Computed values

Calculations on orthorhombic Tl₂PdClBr₃ (space group #38) with HSE yield a computed gap between filled and empty levels of 1.760 eV.

With r2SCAN+rVV10, we obtain for substitutional In on the Ge site (site 1 of 2) in monoclinic Al₂Ge₂O₇ (space group #11) (1 in 8) a computed gap between filled and empty levels of 1.261 eV.

Calculations on substitutional In on the Nb site in tetragonal niobium monoarsenide (space group #109) (1 in 18) with N12 yield a computed gap between filled and empty levels of 0.000 eV.

With GGA-PBEsol, we obtain for neutral antisite Si on the Ge sublattice in monoclinic GeSi₈C (space group #8) (60-atom cell) a computed gap between filled and empty levels of 0.000 eV.

Calculations on substitutional Se on the Br site in tetragonal Cs₂CuBrCl₆ (space group #139) (1 in 4) with HSE (remark: doubtful) yield a computed gap between filled and empty levels of 0.000 eV.

With GGA-PBEsol, we obtain for substitutional Nb on the Sn site (site 2 of 2) in orthorhombic ordered Sn₀.₂₅Si₀.₂₅Ge₀.₅ (space group #26) (1 in 8) a computed gap between filled and empty levels of 0.000 eV.

Calculations on a neutral O vacancy in a sheet of VOF3 (40-atom cell) with HISS yield a computed gap between filled and empty levels of 3.208 eV and a net spin moment of the cell of 2 μB.

Calculations on cubic Mn₂CoAl intermetallic (space group #216) with OFR2 (remark: doubtful: the moment doesn't fit the electron count, so bands are partly filled on this k-mesh) yield a computed gap between filled and empty levels of 0.000 eV.

With DSH, we obtain for substitutional Sn on the Nb site in high-temperature tetragonal niobyl phosphate (1 in 4) a computed gap between filled and empty levels of 3.548 eV, a net spin moment of the cell of 1 μB and a largest spin moment on one atom of 0.804 μB.

With DSH, we obtain for substitutional Hf on the Cd site in tetragonal cadmium diarsenide (space group #98) (1 in 8) (remark: doubtful: the moment doesn't fit the electron count, so bands are partly filled on this k-mesh) a computed gap between filled and empty levels of 0.000 eV, a net spin moment of the cell of 0.750 μB and a largest spin moment on one atom of 0.348 μB.

With GGA-PBEsol, we obtain for substitutional Ru on the Fe site in trigonal barium magnesium iron oxide (Ba₃MgFe₂O₉) (space group #164) (1 in 6) a computed gap between filled and empty levels of 0.286 eV.

Calculations on a neutral Te vacancy defect (next to 1 Pt and 2 Sn) in monoclinic Sn₃PtS₆Te₂ (space group #8) (24-atom cell) with DFT-LDA yield a computed gap between filled and empty levels of 0.150 eV.

With GGA-PBEsol, we obtain for a neutral In vacancy defect in tetragonal scandium indium nitride (Sc₂InN₃) (space group #123) (48-atom cell) a computed gap between filled and empty levels of 0.000 eV.

With GGA-PBEsol, we obtain for a neutral S vacancy (site 4 of 6) in Zn7S6Te (space group R3m) (42-atom cell) a computed gap between filled and empty levels of 0.170 eV.

With HSE, we obtain for rhombohedral KVS₂O₈ (space group #148) a computed gap between filled and empty levels of 3.350 eV and a largest spin moment on one atom of 1.684 μB.

With B3LYP, we obtain for tetragonal InGaAsSb (space group #115) a computed gap between filled and empty levels of 0.197 eV.

Calculations on substitutional N on the S site (next to 3 Hf) in trigonal HfSn₂S₂Se₄ (space group #156) (1 in 8) with CAM-B3LYP yield a computed gap between filled and empty levels of 0.000 eV.

With r2SCAN+rVV10, we obtain for triclinic In₄Ga₄As₃Sb₅ (space group #1) a computed gap between filled and empty levels of 0.000 eV.

With HSE, we obtain for substitutional Au on the Mg site in tetragonal magnesium dicarbide (space group #136) (6.25% Au) a computed gap between filled and empty levels of 1.462 eV, a net spin moment of the cell of 1 μB and a largest spin moment on one atom of 0.396 μB.

With GGA-PBEsol, we obtain for neutral interstitial S in monoclinic Pb₄SnS₄Se (space group #8) (30-atom cell) a computed gap between filled and empty levels of 0.000 eV.

Calculations on neutral interstitial P in trigonal In₃P₂Sb (space group #156) (48-atom cell) with B1WC yield a computed gap between filled and empty levels of 0.000 eV.

Calculations on a neutral O interstitial in Cd6SnO8 (space group Fm-3m) (30-atom cell) with GGA-PBEsol yield a computed gap between filled and empty levels of 0.000 eV.

With AM05, we obtain for Ir substituting for Cd in wurtzite CdS (space group P63mc) (1 in 18) a computed gap between filled and empty levels of 0.165 eV.

With LC-ωPBE, we obtain for substitutional Ti on the Al site in sodalite-type C4A3 (1 in 12) a computed gap between filled and empty levels of 7.007 eV, a net spin moment of the cell of 1 μB and a largest spin moment on one atom of 0.879 μB.